First-principles data

HISS + transition-state theory with r2SCAN prefactors gives oxygen vacancy in low-density amorphous InGaZnO4 (5.53 g/cm³) (simulation cell of 168 atoms, sample ID 2) (remark: a learned potential made the glass; not checked against measurements) an activation energy for defect diffusion (charge +2, 100–400 °C) of 1.82 eV and a base-10 logarithm of the diffusivity prefactor D0 in cm²/s in the +2 charge state, 100–400 °C of 0.2.

rev-vdW-DF2//r2SCAN+rVV10 gives the reaction Ru(PhEt)(Et-chd) → Ru(PhEt)* + Et-chd* (Ru(PhEt)(Et-chd) = (1-ethyl-1,4-cyclohexadiene)(ethylbenzene)ruthenium) at a full inhibitor layer of pyridine (bound by pyridine → pyridine*; 2.5 per nm²), less one molecule per cell, on Ru(0001) (clean surface) (1.57 nm² supercell) (remark: not checked against measurements) a reaction energy before product desorption, relative to the separated reactants of -2.22 eV.

rev-vdW-DF2 predicts that MoCp(CO)2(NO) adsorbed on Mo(110) precovered with 4.6 H per nm² (1.75 nm² cell) (remark: this method missed its lab check on clean surfaces; an adsorbed state may be short-lived; it may split as it lands) has a change in adsorption energy relative to the clean surface (positive = weaker binding) of 0.06 eV.

r2SCAN with HSE06 band edges gives substitutional manganese (Mn_Si) in c-silicon (remark: less sure for a partly filled d or f shell; this method missed its lab check) a charge-state transition level (0/+) referenced to the VBM of 0.30 eV, a donor ionization energy (0/+) of 0.84 eV, an acceptor ionization energy (-/0) of 0.83 eV and a charge-state transition level (-/0) under the CBM of 0.31 eV. Experimentally, Si (Fd-3m) has a defect level above the valence band of 0.34 eV (for Mn, donor, substitutional), a defect level below the conduction band of 0.43 eV (for Mn, donor) and a defect level below the conduction band of 0.43 eV (for Mn, acceptor, substitutional Mn).

PBE0-D3(BJ)/SMD//B3LYP-D4 gives breaking of the Ti–O bond in the TiO2 model compound Ti(OH)3-OTi(OH)3 by the HO2⁻ ion (its O–O bond remaining unbroken) under aqueous conditions (pathway with the entering group first bound to the metal, at 1 M etchant with 3 more explicit waters) (remark: this method missed its lab check; includes the metal's uptake of water; the metal may hold too few waters; forms with a further bridge, which can be much lower, were left out) a Gibbs free energy of the third intermediate (bond intact, new non-water ligand on the metal) relative to the separated reactants at 25 °C of -78.0 kJ mol⁻¹, a Gibbs free energy change at 25 °C from the separated reactants to transition state 4 (H-transfer step) of -33.9 kJ mol⁻¹, a Gibbs energy of the fourth intermediate relative to the separated reactants (with the bond whole and a new group other than water on the metal, 25 °C) of -51.8 kJ/mol, a ΔG(TS5, Ti-O breaking) at 25 °C relative to separated reactants of -25.7 kJ mol⁻¹ and a relative Gibbs energy of the post-reaction complex (25 °C, separated reactants as zero) of -49.5 kJ mol⁻¹.

r2SCAN+rVV10 gives the reaction O-SiH2(NEt2)* + NH2 → O-SiH2(NEtCHMe)* + NH3 (hydrogen abstraction by a radical; following O-H* + SiH2(NEt2)2 → O-SiH2(NEt2)* + HNEt2; the grafted Si is bonded to one O of the surface) on (101) surface of α-cristobalite SiO2 with 4.9 Q³ silanols per nm² (1.63 nm² supercell) a vibrational zero-point contribution to the energy barrier from the adsorbed state of -0.08 eV, a zero-point correction to ETS − E(separated reactants) of -0.03 eV and a ΔZPE (separated reactants → separated products) of 0.03 eV.

PBE0-D3(BJ)//ωB97X-D3(BJ) gives the product complex of the gas-phase abstraction Nb(CH3)3Cl2 + H → Nb(CH3)3Cl + HCl (doublet) (remark: not checked against measurements) a H − H(separated reactants) at 298 K of -49.1 kJ mol⁻¹.

r2SCAN+rVV10 gives orthorhombic antipolar ZrO2 (space group No. 61, Pbca) containing strontium on 3.12% of its cation sites and charge-balancing oxygen vacancies on 1.56% of its O sites (in-plane cell vectors of the polar phase's (001) plane scaled by -3% biaxial strain, own orientation of lowest energy, one special quasi-random Zr31SrO63 cell) an average Bader charge of Sr of 1.59 e, an average Bader charge of Zr of 2.68 e and an average Bader charge of O of -1.34 e.

transition-state theory on HSE06-D3(BJ)//r2SCAN+rVV10 predicts that the reaction O-H* + TiCl4 → O-TiCl3* + HCl on amorphous Al2O3 with 7.2 OH per nm² (1.11 nm² cell, gas at 10 Pa) (remark: r2SCAN+rVV10 missed its lab check on sticking probabilities; one patch of a glass that a learned potential made; other bonds change too; the slab has a lower form; with estimated vibrations) has a log10 of the site-normalized net reaction rate in s⁻¹ at 150 °C, with competing channels neglected of 4.3, a log10 of the site-normalized net reaction rate in s⁻¹ at 250 °C, with competing channels neglected of 4.2, a log10 of the site-normalized net reaction rate in s⁻¹ at 350 °C, with competing channels neglected of 4.2 and a log10 of the site-normalized net reaction rate in s⁻¹ at 450 °C, with competing channels neglected of 4.2.

PBEsol gives the band of the Hf-Cl stretch of Cl bonded to Hf (one mode per cell) at the reacting site before the step (O)2HfCl2* + H2O → (O)2HfCl(OH)* + HCl (earlier: HfCl4 binds at O-H and loses Cl as HCl, then the grafted group loses Cl as HCl to another O-H) on hydroxylated m-HfO2(-111) (2.3 terminal OH and 2.3 μ-OH per nm²) (cell area 1.3 nm²) (remark: not checked against measurements; rough, from few k-points) an IR band intensity per simulation cell (sum over both field directions parallel to the surface) of 31 km/mol.

r²SCAN gives tantalum (space group Im-3m) (compression ∥ [110], all other σij = 0) a volumetric strain (expansion positive) under 0.8% compressive strain of -0.2 %, a volumetric strain (expansion positive) under 2% compressive strain of -0.6 %, a volumetric strain (expansion positive) under 4% compressive strain of -1.0 %, a volumetric strain (expansion positive) under 6% compressive strain of -1.2 %, a volumetric strain (expansion positive) under 8% compressive strain of -1.3 % and a volumetric strain (expansion positive) under 10% compressive strain of -1.3 %.

r2SCAN with HSE06 band edges gives a molybdenum substitutional on yttrium (Mo_Y) in C-type yttria (8a site, 6-fold coordinated by O, average neighbour distance 2.28 Å, at the chemical potentials giving the lowest formation energy, μ_Mo = -0.27 eV and μ_Y = -4.77 eV referenced to the elements) (remark: not checked against measurements) an E_f(q = +3, EF = E_VBM) of -6.88 eV, an E_f(q = +2, EF = E_VBM) of -4.80 eV, an E_f(q = +1, EF = E_VBM) of -2.03 eV, an E_f(q = 0, EF = E_VBM) of 1.28 eV, an E_f(q = -1, EF = E_VBM) of 6.71 eV and a defect formation energy at mid-gap of 0.80 eV.

HSE06 on r2SCAN geometries predicts that an O atom (bonded to 2 Ga and 1 Zn; 3.84 Å from the defect) at interstitial H (charge -1; as H on metal; nearest metals Zn at 1.6 Å, Ga at 1.8 Å, Ga at 2.7 Å, Ga at 3.4 Å and Ga at 3.4 Å) in non-crystalline In–Ga–Zn oxide with [In]:[Ga]:[Zn] = 1:4:1 (remark: such values missed their lab check; a learned potential made the glass; usually not the lowest form at this charge) has an oxygen-17 quadrupolar coupling C_Q of 5.39 MHz.

r²SCAN gives Mg on Si's site next to Mg on Si's site in 4H-SiC (space group P63mc) (4H polytype, charge -1, C1 but nearly Cs symmetry, local vibrational mode: the 2nd highest of 3, mostly of atoms other than the defect's Mg, in a phonon gap) (remark: its lab check passed, but had no case like this; the ground state's spin is unsure; a nearby empty level may soften the modes too much) a vibrational frequency in the harmonic approximation of 695 1/cm, a harmonic vibrational wavenumber after ²⁴Mg → ²⁶Mg substitution of the defect Mg atom of 694 1/cm and a harmonic vibrational frequency with carbon-13 substituted for carbon-12 at a neighbouring site 2.09 Å from the defect's magnesium atom of 679 1/cm.

LC-ωPBE-D3(BJ)/SMD//B3LYP-D4 gives the aqueous reaction between the OH⁻ anion and Si(OH)3-CH2SiH3 (a cluster analogue of SiC or SiCO) that breaks the Si–C linkage (1 further explicit water, etchant at 1 mol/L, associative path) (remark: this method missed its lab check; with so few waters the separated reactants lie too high, so the etchant seems too reactive) a Gibbs energy change ΔG for forming the prereaction complex from the separated reactants at 25 °C of -18.8 kJ mol⁻¹, an activation free energy ΔG‡ from the isolated reactants to TS1 at 25 °C (H transfer with formation of the Si-O bond) of 34.3 kJ mol⁻¹, a G_rel of the intermediate (adduct, 25 °C, separated reactants as reference) of 7.0 kJ mol⁻¹, a Gibbs energy at 25 °C of the second transition state, where the Si–C bond is cleaved and hydrogen is transferred, referenced to infinitely separated reactants of 79.9 kJ mol⁻¹ and a relative Gibbs energy of the post-reaction complex (25 °C, separated reactants as zero) of -94.9 kJ mol⁻¹.

r²SCAN gives In at the fcc Cu Σ17(410)[001] symmetric tilt grain boundary (substitutional at a Cu site 2.7 Å from the GB plane, one solute per 0.79 nm²) (remark: this method missed its lab check) a segregation energy from substitutional solution in bulk copper (negative when the solute is bound) of -0.18 eV.